Computed values

Crystal	Space group	Theory	Interband ε2 (3 eV)	Interband ε2 (5 eV)
IrInGe	#129	DFT-r2SCAN	12	7.4